Relaxed structures from a DFT study of Mg on Si's site at the Si core of the basal 30° Shockley partial in SiC (P63mc)

They can include metastable forms and reference structures, such as a clean host or a free molecule. Learned potentials proposed many of the starting structures, and made any amorphous part.

The defect in the dipole's cell (C448MgSi447, charge -2), relaxed in r2SCAN:
896
Lattice="19.1785 -20.1684 -0.681 18.2296 20.1684 0.7312 0 0 12.3107" pbc="T T T"
Si 11.868 0.265 0.049
Si 17.145 0.311 0.036
Si 20.819 -2.196 0.139
C 15.392 -0.33 0.09
C 17.272 -17.956 0.184
Si 20.833 -17.333 0.191
C 20.888 -15.442 0.246
C 20.894 -5.354 0.245
Si 19.106 -4.727 0.232
C 19.049 -2.833 0.162
C 24.437 -2.795 0.194
Si 15.491 -2.219 0.196
Si 26.228 -2.12 0.22
C 15.554 -15.433 0.279
Si 19.111 -14.81 0.256
C 19.141 -12.913 0.288
C 24.501 -12.928 0.313
Si 15.582 -12.29 0.322
Si 20.924 -12.29 0.29
C 15.593 -10.402 0.324
C 20.931 -10.399 0.302
Si 17.368 -9.772 0.302
Si 22.713 -9.763 0.323
C 17.361 -7.879 0.285
C 22.704 -7.865 0.317
Si 15.582 -7.261 0.3
Si 20.918 -7.243 0.285
C 15.561 -5.375 0.274
Si 13.781 -4.756 0.313
Si 24.476 -4.688 0.284
C 13.74 -2.862 0.278
Si 10.249 -2.318 0.338
C 13.807 -12.902 0.362
C 10.257 -10.388 0.427
C 26.287 -10.406 0.384
Si 12.036 -9.776 0.375
C 12.033 -7.891 0.357
Si 10.252 -7.287 0.418
Si 26.284 -7.206 0.394
C 10.248 -5.413 0.422
C 26.28 -5.302 0.363
Si 28.07 -9.766 0.451
C 28.065 -7.859 0.476
Si 8.478 -4.786 0.496
Si 29.893 -4.699 0.539
C 8.486 -2.906 0.535
C 31.674 -5.356 0.594
C 29.942 -2.821 0.588
Si 4.997 -2.222 0.649
Si 8.667 0.248 0.592
C 3.22 -2.844 0.664
Si 31.745 -2.17 0.683
C 5.075 -0.327 0.747
C 31.9 -0.284 0.802
Si 3.325 0.312 0.775
Si 35.421 0.321 0.829
Si 30.101 0.332 0.893
C 3.426 2.203 0.871
Si 7.05 2.787 0.937
C 8.847 2.114 0.989
C 30.202 2.241 1.011
Si 33.733 2.843 0.952
C 7.09 4.684 0.995
Si 5.302 5.338 0.963
Si 7.111 7.861 1.04
Si 10.698 5.297 1.123
Si 32.011 5.37 1.065
C 10.69 7.21 1.124
Si 28.451 2.922 1.154
C 28.495 4.828 1.152
Si 26.716 5.411 1.249
C 26.708 7.301 1.234
Si 12.472 7.853 1.207
Si 28.488 7.9 1.172
C 12.464 9.752 1.216
Si 24.927 10.398 1.228
C 24.928 12.282 1.223
Si 12.471 12.925 1.248
C 24.999 2.254 1.325
C 12.497 4.683 1.26
C 23.178 4.756 1.327
Si 16.078 5.349 1.33
Si 21.407 5.37 1.346
C 16.052 7.245 1.285
C 21.381 7.266 1.311
Si 17.828 7.876 1.306
Si 23.153 7.898 1.287
C 17.817 9.765 1.293
C 23.147 9.78 1.266
Si 14.248 10.39 1.262
Si 19.597 10.399 1.293
C 14.253 12.289 1.281
C 19.603 12.293 1.299
Si 17.826 12.916 1.308
Si 23.158 12.908 1.27
C 17.852 14.805 1.338
C 23.173 14.792 1.3
Si 16.077 15.441 1.336
Si 21.409 15.431 1.336
C 14.339 2.189 1.426
C 19.703 2.216 1.434
Si 12.524 2.786 1.356
Si 17.92 2.836 1.431
Si 23.236 2.86 1.38
C 17.864 4.726 1.362
C 16.132 17.335 1.396
Si 17.919 17.965 1.414
C 23.333 -0.293 1.527
Si 19.808 0.319 1.54
Si 25.1 0.344 1.493
C 18.008 19.86 1.49
C 18.055 -0.321 1.579
Si 14.452 0.298 1.604
C 19.933 -17.959 1.716
Si 18.164 -17.33 1.732
C 16.391 -2.846 1.735
C 21.724 -2.823 1.699
Si 18.15 -2.21 1.689
Si 23.504 -2.175 1.701
C 12.661 -0.352 1.696
C 18.216 -15.438 1.789
Si 16.443 -14.807 1.818
Si 21.791 -14.815 1.794
C 21.819 -12.917 1.827
Si 18.25 -12.291 1.832
Si 23.605 -12.293 1.85
C 18.26 -10.401 1.839
Si 20.038 -9.768 1.838
C 14.694 -7.879 1.847
C 20.029 -7.873 1.825
Si 18.248 -7.252 1.817
C 18.224 -5.365 1.782
C 23.576 -5.345 1.818
Si 16.441 -4.739 1.794
Si 21.783 -4.716 1.778
C 27.205 -2.722 1.83
Si 12.828 -2.234 1.809
C 16.472 -12.912 1.852
Si 12.921 -12.278 1.912
C 12.928 -10.395 1.905
C 23.609 -10.398 1.869
Si 14.701 -9.772 1.866
Si 25.393 -9.759 1.914
C 25.386 -7.852 1.921
Si 12.913 -7.267 1.884
Si 23.596 -7.232 1.86
C 12.893 -5.378 1.868
Si 11.113 -4.759 1.944
Si 27.187 -4.64 1.911
Si 9.364 -9.777 1.975
C 9.361 -7.897 1.962
Si 7.589 -7.278 2.022
Si 28.963 -7.22 2.034
C 7.597 -5.4 2.045
C 11.066 -2.831 1.952
C 28.973 -5.324 2.051
Si 5.837 -4.75 2.105
Si 7.664 -2.26 2.117
Si 29.09 -2.156 2.148
Si 32.574 -4.716 2.157
C 5.876 -2.856 2.163
C 32.628 -2.822 2.222
Si 2.346 -2.208 2.214
C 7.827 -0.367 2.195
Si 34.424 -2.196 2.262
C 2.422 -0.313 2.291
Si 0.667 0.319 2.312
Si 6.025 0.287 2.276
C 29.496 -0.415 2.424
C 34.529 -0.304 2.358
Si 32.757 0.327 2.382
C 6.126 2.174 2.443
Si 4.343 2.82 2.427
C 32.847 2.221 2.485
Si 31.081 2.854 2.548
C 4.395 4.713 2.485
Mg 27.68 0.481 2.566
Si 9.781 2.727 2.62
C 9.791 4.645 2.626
C 31.126 4.753 2.609
Si 8 5.31 2.559
C 8.008 7.22 2.584
C 27.605 2.515 2.715
Si 29.363 5.412 2.688
C 29.378 7.301 2.703
Si 9.792 7.85 2.653
C 9.786 9.752 2.679
Si 11.568 10.394 2.745
Si 25.869 2.926 2.833
C 25.805 4.817 2.804
Si 13.396 5.329 2.801
Si 24.051 5.405 2.849
C 13.375 7.23 2.761
C 24.035 7.294 2.824
Si 15.154 7.866 2.812
Si 20.494 7.883 2.848
Si 25.818 7.899 2.778
C 15.144 9.758 2.807
C 20.485 9.772 2.831
C 25.814 9.78 2.76
Si 16.925 10.395 2.829
Si 22.262 10.402 2.811
C 11.568 12.297 2.771
C 16.931 12.291 2.842
C 22.266 12.292 2.811
Si 15.15 12.918 2.83
Si 20.494 12.915 2.839
C 11.606 2.135 2.898
C 22.351 2.229 2.938
C 15.19 4.713 2.87
C 20.524 4.737 2.898
Si 18.747 5.36 2.893
C 18.719 7.255 2.852
C 15.176 14.809 2.86
C 20.516 14.802 2.869
Si 18.747 15.437 2.886
C 18.796 17.33 2.942
C 25.871 -0.323 3.047
C 17.036 2.206 2.98
Si 15.24 2.824 2.953
Si 20.58 2.845 2.958
C 15.401 -0.334 3.135
C 20.69 -0.313 3.099
Si 17.15 0.31 3.093
Si 22.445 0.33 3.056
C 19.044 -2.835 3.243
Si 20.813 -2.2 3.218
C 17.272 -17.955 3.262
Si 20.835 -17.333 3.267
C 20.889 -15.442 3.323
Si 19.112 -14.81 3.332
C 15.562 -5.375 3.348
C 20.893 -5.356 3.324
Si 19.104 -4.728 3.311
C 13.741 -2.866 3.334
C 24.417 -2.826 3.274
Si 15.491 -2.223 3.261
Si 26.199 -2.108 3.285
Si 11.792 0.254 3.297
C 15.554 -15.432 3.357
C 13.808 -12.9 3.44
C 19.142 -12.913 3.366
C 24.499 -12.925 3.391
Si 15.583 -12.289 3.398
Si 20.924 -12.29 3.367
C 15.593 -10.402 3.399
C 20.931 -10.4 3.38
Si 17.368 -9.772 3.378
Si 22.713 -9.764 3.401
C 12.033 -7.89 3.434
C 17.362 -7.879 3.361
C 22.704 -7.866 3.397
Si 15.583 -7.261 3.377
Si 20.918 -7.244 3.363
C 26.275 -5.307 3.438
Si 13.783 -4.758 3.385
Si 24.466 -4.701 3.361
C 10.257 -10.386 3.506
C 26.287 -10.407 3.462
Si 12.036 -9.775 3.451
Si 28.069 -9.768 3.528
Si 10.252 -7.288 3.486
Si 26.283 -7.209 3.47
C 10.247 -5.415 3.492
C 28.065 -7.861 3.554
Si 8.476 -4.791 3.585
Si 29.89 -4.709 3.633
C 8.474 -2.917 3.646
Si 10.228 -2.317 3.598
C 31.674 -5.358 3.674
C 3.221 -2.844 3.735
C 29.941 -2.839 3.712
Si 4.999 -2.221 3.718
Si 31.738 -2.178 3.769
C 5.084 -0.327 3.79
Si 3.329 0.312 3.831
Si 8.594 0.262 3.841
C 31.903 -0.289 3.943
Si 35.423 0.321 3.908
C 3.429 2.202 3.945
Si 30.13 0.332 3.958
Si 7.036 2.803 4.022
Si 33.734 2.843 4.027
Si 5.299 5.343 4.041
C 8.812 2.138 4.085
C 30.209 2.24 4.096
C 7.082 4.694 4.074
Si 32.013 5.372 4.14
Si 7.11 7.861 4.118
C 10.218 -0.507 4.16
Si 28.467 2.947 4.203
Si 10.7 5.297 4.197
C 10.69 7.21 4.2
C 12.502 4.687 4.331
C 28.5 4.835 4.261
Si 26.716 5.414 4.317
C 26.71 7.302 4.313
Si 12.473 7.853 4.284
Si 28.489 7.904 4.251
C 12.464 9.751 4.294
C 23.148 9.781 4.346
Si 14.248 10.39 4.339
Si 24.927 10.399 4.305
C 24.928 12.283 4.3
Si 12.471 12.923 4.325
Si 23.158 12.908 4.346
C 24.982 2.257 4.399
Si 12.538 2.796 4.427
C 17.862 4.725 4.44
C 23.175 4.758 4.405
Si 16.077 5.348 4.408
Si 21.405 5.372 4.424
C 16.051 7.244 4.363
C 21.381 7.267 4.39
Si 17.828 7.875 4.384
Si 23.153 7.898 4.364
C 17.817 9.765 4.371
Si 19.596 10.399 4.371
C 14.254 12.288 4.359
C 19.603 12.293 4.378
Si 17.826 12.916 4.386
C 17.852 14.805 4.416
C 23.174 14.793 4.373
Si 16.078 15.441 4.414
Si 21.409 15.432 4.411
Si 25.067 0.348 4.51
C 14.356 2.191 4.498
C 19.7 2.215 4.513
Si 17.917 2.834 4.51
Si 23.225 2.863 4.454
C 16.134 17.334 4.473
Si 17.92 17.965 4.491
C 23.312 -0.295 4.623
Si 19.795 0.318 4.622
C 18.009 19.86 4.57
C 18.036 -0.32 4.661
Si 14.537 0.297 4.666
C 19.936 -17.96 4.793
Si 18.166 -17.33 4.809
C 16.379 -2.842 4.814
C 21.719 -2.827 4.779
Si 18.142 -2.209 4.769
Si 23.494 -2.178 4.768
C 12.846 -0.366 4.753
C 18.218 -15.439 4.866
Si 16.445 -14.806 4.895
Si 21.788 -14.811 4.873
C 16.472 -12.91 4.929
C 21.817 -12.914 4.905
Si 18.25 -12.29 4.91
Si 23.605 -12.294 4.928
C 18.259 -10.401 4.917
C 23.609 -10.399 4.948
Si 14.708 -9.776 4.944
Si 20.038 -9.768 4.916
C 14.706 -7.891 4.925
C 20.028 -7.873 4.904
Si 18.246 -7.252 4.896
Si 23.595 -7.233 4.941
C 12.927 -5.417 4.946
C 18.22 -5.364 4.861
C 23.574 -5.347 4.902
Si 16.436 -4.737 4.873
Si 21.78 -4.718 4.857
C 27.186 -2.74 4.904
Si 12.873 -2.261 4.883
Si 12.926 -12.272 4.99
C 12.931 -10.391 4.983
Si 25.393 -9.76 4.992
C 9.364 -7.888 5.041
C 25.386 -7.852 4.999
Si 12.93 -7.287 4.961
Si 11.153 -4.838 5.019
Si 27.181 -4.655 4.984
C 11.166 -3.008 5.021
Si 9.365 -9.771 5.053
Si 7.587 -7.279 5.101
Si 28.96 -7.228 5.113
C 7.589 -5.404 5.126
C 28.966 -5.336 5.133
Si 5.828 -4.756 5.183
Si 32.58 -4.719 5.233
C 5.843 -2.869 5.242
Si 7.601 -2.252 5.199
Si 29.015 -2.152 5.211
C 32.643 -2.829 5.298
Si 2.354 -2.208 5.291
Si 34.433 -2.198 5.339
C 7.615 -0.358 5.295
C 2.442 -0.313 5.367
C 34.547 -0.306 5.441
Si 0.677 0.318 5.389
Si 5.929 0.303 5.367
C 29.162 -0.265 5.485
Si 32.792 0.334 5.465
C 6.101 2.188 5.523
Si 4.333 2.832 5.507
C 32.856 2.225 5.567
Si 31.094 2.861 5.622
C 4.388 4.72 5.563
Si 8.002 5.31 5.636
Si 9.8 2.74 5.687
C 9.796 4.652 5.702
C 31.132 4.757 5.688
C 8.008 7.22 5.662
Si 9.792 7.849 5.731
C 27.591 2.378 5.77
Si 29.377 5.433 5.765
C 13.373 7.228 5.84
C 29.384 7.312 5.784
C 9.786 9.752 5.757
C 25.815 9.782 5.837
Si 11.568 10.393 5.823
C 11.568 12.296 5.849
C 10.244 -0.515 5.9
Si 25.836 2.92 5.895
C 25.822 4.799 5.88
Si 13.393 5.326 5.882
Si 24.054 5.397 5.924
C 18.72 7.256 5.93
C 24.041 7.287 5.9
Si 15.153 7.865 5.89
Si 20.494 7.884 5.926
Si 25.82 7.902 5.855
C 15.143 9.757 5.885
C 20.485 9.772 5.909
Si 16.925 10.394 5.907
Si 22.263 10.403 5.889
C 16.932 12.29 5.92
C 22.268 12.294 5.889
Si 15.151 12.917 5.907
Si 20.495 12.916 5.917
C 15.18 14.806 5.938
C 20.518 14.803 5.947
C 11.637 2.154 5.957
C 22.35 2.23 6.018
Si 15.236 2.822 6.034
Si 20.578 2.846 6.037
C 15.188 4.712 5.951
C 20.524 4.737 5.976
Si 18.747 5.36 5.971
Si 18.749 15.438 5.963
C 18.8 17.332 6.02
C 25.932 -0.286 6.063
Si 22.439 0.332 6.134
Si 27.583 0.554 6.123
C 17.033 2.206 6.062
C 15.392 -0.33 6.247
C 20.688 -0.312 6.182
Si 11.868 0.265 6.204
Si 17.145 0.311 6.193
C 17.276 -17.955 6.341
Si 20.834 -17.332 6.346
C 19.044 -2.835 6.32
C 24.423 -2.805 6.348
Si 20.812 -2.199 6.297
C 15.558 -15.431 6.436
C 20.889 -15.442 6.401
Si 19.112 -14.809 6.411
C 19.142 -12.913 6.443
Si 20.924 -12.29 6.445
C 17.362 -7.878 6.441
Si 20.917 -7.244 6.442
C 15.561 -5.374 6.429
C 20.892 -5.356 6.403
Si 19.103 -4.729 6.389
Si 24.469 -4.696 6.438
C 13.74 -2.862 6.433
Si 15.49 -2.219 6.352
Si 26.204 -2.134 6.356
C 13.81 -12.9 6.518
C 24.501 -12.928 6.469
Si 15.585 -12.288 6.478
C 15.594 -10.401 6.479
C 20.931 -10.399 6.458
C 26.286 -10.407 6.54
Si 12.036 -9.774 6.531
Si 17.369 -9.772 6.457
Si 22.713 -9.763 6.48
C 12.033 -7.89 6.512
C 22.703 -7.866 6.477
Si 15.582 -7.26 6.455
Si 26.282 -7.21 6.549
C 26.275 -5.305 6.519
Si 13.781 -4.756 6.468
Si 10.249 -2.318 6.493
C 10.256 -10.385 6.583
Si 28.069 -9.769 6.607
C 28.063 -7.863 6.634
Si 10.252 -7.286 6.573
C 10.248 -5.412 6.577
C 31.672 -5.353 6.749
Si 8.478 -4.785 6.651
Si 29.89 -4.697 6.695
C 8.486 -2.906 6.691
Si 8.667 0.247 6.747
C 3.22 -2.844 6.819
C 29.939 -2.804 6.753
Si 4.997 -2.222 6.804
Si 31.753 -2.189 6.835
C 5.076 -0.327 6.902
Si 3.326 0.312 6.93
C 31.888 -0.295 6.978
Si 30.142 0.345 7.035
Si 35.431 0.322 6.987
C 3.427 2.203 7.026
C 8.847 2.114 7.144
Si 7.05 2.787 7.092
Si 33.74 2.847 7.108
Si 5.302 5.338 7.118
C 30.207 2.245 7.166
C 7.09 4.684 7.15
Si 32.019 5.374 7.219
Si 7.111 7.86 7.196
Si 28.48 2.971 7.283
C 28.495 4.833 7.317
Si 10.698 5.297 7.278
C 10.689 7.21 7.28
Si 28.49 7.907 7.329
C 12.497 4.683 7.415
Si 26.713 5.416 7.396
C 16.051 7.245 7.441
C 26.71 7.3 7.389
Si 12.472 7.853 7.362
Si 23.156 7.894 7.442
C 12.464 9.751 7.372
C 17.817 9.765 7.449
C 23.149 9.777 7.423
Si 14.248 10.391 7.417
Si 19.597 10.399 7.449
Si 24.927 10.398 7.384
C 14.253 12.29 7.436
C 24.928 12.282 7.379
Si 12.47 12.925 7.402
Si 23.158 12.908 7.426
C 24.995 2.253 7.478
Si 12.524 2.786 7.511
Si 23.225 2.861 7.534
C 17.863 4.726 7.518
C 23.182 4.754 7.482
Si 16.078 5.349 7.486
Si 21.407 5.37 7.502
C 21.383 7.265 7.467
Si 17.828 7.876 7.462
C 19.603 12.293 7.455
Si 17.827 12.916 7.463
C 17.853 14.804 7.493
C 23.173 14.792 7.456
Si 16.08 15.44 7.491
Si 21.409 15.431 7.491
Si 25.075 0.351 7.608
C 14.339 2.189 7.581
C 19.701 2.216 7.592
Si 17.918 2.836 7.588
C 16.137 17.333 7.551
Si 17.923 17.965 7.569
C 18.014 19.859 7.648
C 18.052 -0.321 7.739
C 23.337 -0.297 7.697
Si 19.802 0.32 7.703
Si 18.148 -2.21 7.847
Si 14.451 0.298 7.759
C 19.935 -17.958 7.871
Si 18.167 -17.328 7.888
C 18.219 -15.437 7.944
Si 21.791 -14.815 7.95
C 18.223 -5.365 7.94
Si 21.781 -4.716 7.935
C 16.39 -2.846 7.891
C 21.724 -2.823 7.857
Si 23.501 -2.179 7.853
C 12.661 -0.352 7.852
Si 16.446 -14.805 7.975
C 16.474 -12.91 8.007
C 21.819 -12.917 7.982
Si 18.251 -12.29 7.988
Si 23.605 -12.294 8.005
C 18.26 -10.401 7.995
C 23.609 -10.399 8.025
Si 14.702 -9.771 8.022
Si 20.038 -9.767 7.994
C 14.694 -7.879 8.003
C 20.029 -7.872 7.983
Si 12.913 -7.267 8.039
Si 18.247 -7.252 7.974
Si 23.596 -7.229 8.019
C 12.893 -5.378 8.024
C 23.578 -5.337 7.98
Si 16.44 -4.739 7.951
C 27.205 -2.723 7.978
Si 12.827 -2.234 7.965
Si 12.925 -12.275 8.067
C 12.928 -10.394 8.061
Si 9.364 -9.774 8.131
Si 25.393 -9.759 8.07
C 9.361 -7.896 8.118
C 25.385 -7.851 8.078
Si 11.113 -4.759 8.1
Si 27.188 -4.65 8.062
C 11.066 -2.831 8.107
Si 7.588 -7.277 8.178
Si 28.963 -7.223 8.188
C 7.597 -5.4 8.201
C 28.973 -5.323 8.204
Si 5.837 -4.75 8.26
Si 32.579 -4.72 8.311
C 5.876 -2.856 8.318
Si 7.664 -2.259 8.272
Si 29.055 -2.157 8.291
C 32.636 -2.826 8.375
Si 2.348 -2.208 8.369
Si 34.432 -2.199 8.415
C 7.827 -0.367 8.35
C 2.425 -0.313 8.446
Si 6.025 0.287 8.431
C 34.533 -0.305 8.51
Si 0.672 0.319 8.467
Si 32.769 0.33 8.542
Si 27.643 0.549 8.493
C 29.287 -0.293 8.579
C 6.126 2.174 8.599
C 32.851 2.222 8.639
Si 4.343 2.82 8.583
C 4.395 4.712 8.641
Si 31.092 2.86 8.71
Si 8 5.309 8.714
C 8.008 7.22 8.74
C 27.625 2.371 8.845
Si 9.781 2.727 8.775
C 9.791 4.645 8.781
C 31.13 4.754 8.762
Si 29.373 5.421 8.847
Si 9.792 7.85 8.808
C 9.787 9.752 8.835
C 13.375 7.23 8.917
C 29.38 7.303 8.857
Si 25.821 7.9 8.935
C 25.815 9.779 8.915
Si 11.568 10.393 8.901
C 11.568 12.298 8.927
Si 25.857 2.912 8.986
C 15.189 4.713 9.025
C 25.83 4.791 8.957
Si 13.395 5.329 8.956
Si 18.747 5.36 9.049
Si 24.059 5.392 9.005
C 18.72 7.255 9.007
C 24.044 7.282 8.979
Si 15.154 7.866 8.967
Si 20.495 7.883 9.004
C 15.143 9.758 8.962
C 20.485 9.771 8.986
Si 16.925 10.395 8.985
Si 22.263 10.401 8.966
C 16.931 12.291 8.997
C 22.267 12.291 8.967
Si 15.151 12.917 8.985
Si 20.495 12.915 8.994
C 15.178 14.807 9.015
C 20.517 14.802 9.025
Si 18.748 15.436 9.041
C 11.606 2.135 9.053
C 17.034 2.206 9.136
C 22.354 2.231 9.094
Si 15.239 2.824 9.109
Si 20.579 2.846 9.115
C 20.526 4.736 9.053
C 18.798 17.33 9.098
C 26.062 -0.244 9.158
Si 22.456 0.335 9.22
C 15.4 -0.334 9.291
C 20.699 -0.31 9.259
Si 17.147 0.31 9.251
C 17.274 -17.954 9.416
Si 20.836 -17.333 9.423
C 19.047 -2.833 9.4
C 24.447 -2.787 9.424
Si 15.49 -2.222 9.417
Si 20.817 -2.197 9.377
Si 26.242 -2.112 9.448
C 15.556 -15.431 9.511
C 20.889 -15.442 9.479
Si 19.112 -14.809 9.489
C 19.142 -12.913 9.522
C 24.499 -12.925 9.546
Si 20.925 -12.29 9.523
C 20.932 -10.399 9.536
Si 17.368 -9.772 9.534
C 17.361 -7.879 9.517
Si 15.582 -7.261 9.533
Si 20.918 -7.242 9.52
C 15.561 -5.375 9.504
C 20.894 -5.353 9.481
Si 13.782 -4.758 9.541
Si 19.105 -4.727 9.467
Si 24.479 -4.685 9.516
C 13.74 -2.867 9.49
Si 11.791 0.254 9.452
C 13.809 -12.901 9.594
Si 15.584 -12.289 9.554
C 15.593 -10.402 9.554
C 26.287 -10.406 9.618
Si 12.036 -9.775 9.607
Si 22.713 -9.762 9.558
C 12.033 -7.891 9.589
C 22.704 -7.863 9.554
Si 10.252 -7.288 9.642
Si 26.284 -7.208 9.626
C 10.247 -5.415 9.648
C 26.281 -5.301 9.593
C 10.256 -10.386 9.66
Si 28.07 -9.767 9.683
C 28.065 -7.86 9.709
Si 8.476 -4.791 9.74
C 31.673 -5.354 9.827
Si 29.892 -4.699 9.777
C 8.473 -2.917 9.801
C 29.941 -2.812 9.836
Si 10.228 -2.317 9.754
C 3.221 -2.844 9.891
Si 4.999 -2.221 9.874
Si 31.751 -2.184 9.922
C 5.085 -0.327 9.946
Si 3.33 0.312 9.987
Si 8.594 0.262 9.996
C 31.883 -0.293 10.064
Si 30.12 0.347 10.128
Si 35.428 0.322 10.062
C 3.429 2.202 10.101
C 8.812 2.138 10.241
C 30.21 2.243 10.248
Si 7.036 2.803 10.177
Si 33.738 2.846 10.185
C 7.082 4.694 10.23
Si 5.299 5.343 10.197
C 10.217 -0.507 10.316
Si 32.016 5.372 10.298
Si 7.11 7.861 10.273
Si 28.473 2.935 10.372
C 28.495 4.815 10.391
Si 10.7 5.297 10.352
C 10.69 7.21 10.356
Si 12.473 7.853 10.439
Si 28.489 7.904 10.406
C 12.464 9.751 10.449
C 12.502 4.688 10.486
Si 26.717 5.408 10.48
C 16.051 7.245 10.518
C 21.383 7.266 10.545
C 26.711 7.296 10.466
Si 17.828 7.875 10.539
Si 23.156 7.894 10.52
C 17.817 9.765 10.526
C 23.149 9.778 10.499
Si 14.248 10.391 10.495
Si 19.596 10.398 10.526
Si 24.927 10.398 10.461
C 14.253 12.289 10.514
C 19.603 12.293 10.533
C 24.928 12.283 10.455
Si 12.471 12.925 10.48
Si 17.826 12.916 10.541
Si 23.158 12.908 10.501
C 23.174 14.793 10.529
C 24.997 2.26 10.551
Si 12.537 2.796 10.583
Si 23.23 2.861 10.611
C 17.862 4.725 10.595
C 23.182 4.754 10.56
Si 16.077 5.348 10.564
Si 21.409 5.371 10.579
C 17.853 14.805 10.571
Si 16.079 15.44 10.569
Si 21.409 15.431 10.567
C 16.136 17.334 10.628
Si 17.922 17.965 10.647
Si 25.148 0.369 10.691
C 14.355 2.191 10.653
C 19.701 2.216 10.669
Si 17.917 2.834 10.666
C 18.011 19.86 10.723
C 18.037 -0.319 10.815
C 23.376 -0.285 10.759
Si 14.536 0.297 10.822
Si 19.798 0.319 10.778
C 19.936 -17.96 10.948
C 21.735 -2.817 10.932
Si 18.143 -2.208 10.924
Si 23.517 -2.167 10.93
C 12.846 -0.366 10.909
Si 18.165 -17.33 10.966
C 18.217 -15.439 11.022
Si 21.788 -14.811 11.028
C 18.22 -5.364 11.016
Si 16.436 -4.737 11.028
Si 21.786 -4.712 11.012
C 16.38 -2.842 10.969
Si 12.873 -2.261 11.038
Si 16.443 -14.807 11.053
C 16.472 -12.911 11.085
C 21.818 -12.914 11.06
Si 12.923 -12.276 11.144
Si 18.25 -12.29 11.066
Si 23.605 -12.293 11.083
C 12.929 -10.394 11.138
C 18.259 -10.401 11.072
C 23.61 -10.398 11.103
Si 14.706 -9.777 11.099
Si 20.037 -9.768 11.072
Si 25.393 -9.758 11.147
C 14.705 -7.892 11.08
C 20.028 -7.872 11.059
Si 12.929 -7.287 11.117
Si 18.245 -7.252 11.051
Si 23.598 -7.227 11.095
C 12.927 -5.418 11.101
C 23.582 -5.334 11.054
Si 27.188 -4.65 11.143
C 27.201 -2.732 11.06
Si 9.366 -9.773 11.209
C 9.364 -7.889 11.196
C 25.387 -7.849 11.154
Si 11.153 -4.838 11.174
C 11.166 -3.008 11.177
Si 7.588 -7.279 11.257
Si 28.963 -7.224 11.266
C 7.589 -5.405 11.281
C 28.972 -5.329 11.281
Si 5.828 -4.756 11.338
Si 32.579 -4.718 11.39
C 5.843 -2.869 11.397
Si 7.601 -2.252 11.354
Si 2.353 -2.208 11.447
Si 29.034 -2.145 11.367
C 32.639 -2.827 11.453
Si 34.43 -2.197 11.493
C 7.615 -0.358 11.451
C 2.441 -0.313 11.522
Si 0.676 0.318 11.544
Si 5.929 0.303 11.523
C 29.21 -0.283 11.604
C 34.543 -0.304 11.582
Si 32.781 0.333 11.612
C 6.101 2.188 11.679
C 32.853 2.226 11.714
Si 4.333 2.832 11.663
C 4.389 4.72 11.719
Si 9.8 2.74 11.843
Si 31.088 2.857 11.793
C 31.129 4.754 11.839
Si 8.002 5.31 11.791
C 8.008 7.221 11.818
C 27.59 2.401 11.894
C 9.797 4.652 11.858
Si 29.369 5.417 11.922
C 29.38 7.303 11.93
Si 9.793 7.85 11.886
C 9.787 9.753 11.912
C 25.821 4.801 12.038
Si 13.393 5.326 12.037
C 13.373 7.228 11.995
Si 15.154 7.865 12.045
Si 25.82 7.9 12.013
C 15.143 9.757 12.04
C 25.815 9.781 11.992
Si 11.569 10.394 11.978
Si 22.263 10.403 12.043
C 11.569 12.297 12.004
C 22.267 12.293 12.044
C 10.244 -0.515 12.056
C 11.637 2.154 12.113
Si 25.846 2.923 12.06
C 15.188 4.712 12.106
C 20.526 4.736 12.13
Si 18.748 5.36 12.126
Si 24.056 5.397 12.085
C 18.72 7.255 12.085
C 24.041 7.287 12.057
Si 20.495 7.883 12.081
C 20.485 9.771 12.064
Si 16.925 10.394 12.062
C 16.931 12.29 12.075
Si 15.151 12.917 12.063
Si 20.495 12.916 12.072
C 15.179 14.806 12.093
C 20.518 14.803 12.102
Si 18.748 15.438 12.119
C 25.994 -0.271 12.246
C 17.033 2.206 12.217
C 22.358 2.231 12.17
Si 15.236 2.823 12.189
Si 20.583 2.845 12.191
C 18.799 17.332 12.176
C 20.703 -0.31 12.325
Si 22.464 0.334 12.283
Si 27.674 0.581 12.288
